First-principles data

[r2SCAN+rVV10] Q³ α-cristobalite SiO2(101) surface (4.9 SiOH nm⁻²), band of the skeletal bend at CH bonded to two C and Hf (the 2nd highest in wavenumber of 3 such; 2 modes per cell) at the reacting site after the step O-H* + Hf(MeCp)2Me(OMe) → O-Hf(MeCp)2Me* + MeOH, 1.6 nm² surface cell (remark: such values missed their lab check in r2SCAN+rVV10; the product may have lower forms): intensity-weighted centroid of the harmonic frequencies = 625 cm⁻¹, harmonic freq. (deuterated, H → D) = 551 cm⁻¹